Computed values

1. Zn6S5Se (P31m, no. 157): r2SCAN formation energy from the elements -0.97 eV per atom